Computed values

| crystal | case | method | remark | shortest bond length Zr-O [Å] | longest bond length Zr-O [Å] |
|---|---|---|---|---|---|
| OH-terminated m-ZrO2(-111) (4.5 bridging OH nm⁻²) | surface Zr atom (bonded to 6 O; 1.3 Å below the adsorbate-free surface's top heavy atom) beside the adsorbed product of the step O-H* + GaMe3 → O-GaMe2* + CH4, coverage 0.75 per nm² | r²SCAN+rVV10 | the product may have lower forms | 1.98 | 2.21 |